Computed values

crystal & case & theory & remark & E − E(AbbA BccB) [meV per unit cell] & interlayer distance between facing atomic planes [Å] \\
\hline
a parallel bilayer of GaSe in AbbA AbbA stacking & at -2% biaxial strain, sites lettered from the bottom, anions in capitals & optB86b-vdW & not checked against measurements; sensitive to the choice of valence shells & 63.76 & 3.848 \\